DFT results

Calculations on a W_Ta center in Ni9TaSb2 in P4/mmm (1 in 4) with PET-OMat-S (machine-learned potential) yield an energy of substitution of 1.42 eV.

With DFT (PBEsol), we obtain for a Sc2LaNO2(11-20) slab in P-3m1 (8.0 Å film) an electronic density of states near the Fermi level (within about 0.2 eV) of 0.466 states/eV per atom.

With HSE06 hybrid DFT, we obtain for a neutral Ti vacancy in Ti2NbZn in P4/mmm (32-atom cell, from the pure elements) (remark: doubtful: it includes the strain energy of another functional's geometry) a formation energy E_f of 2.43 eV.

With DFT-LDA, we obtain for the (110) surface of WIr2In in P4/mmm (12.1 Å film) a vacuum work function of 4.62 eV.

With HSE06 hybrid DFT, we obtain for the (10-10) surface of MnAl5 in P-62m (4.0 Å film) a magnetic moment per atom of 0.56 μB per atom.

Calculations on Mg2Cd3Te5 in I-4m2 with DFT (PBEsol) yield a volume per atom of 33.8 Å^3/atom.

Calculations on a Fe_Ni center in Zn5NiPd in P4/mmm (1 in 4) with DFT (PBEsol) yield an electronic density of states near the Fermi level (within about 0.4 eV) of 0.406 states/eV per atom, a spin polarization P close to the Fermi level of -10.20 % and a maximum local spin moment of 1.576 μ_B.

With rSCAN, we obtain for NaGeF2Br in P21/m a me* of 0.81 m_0.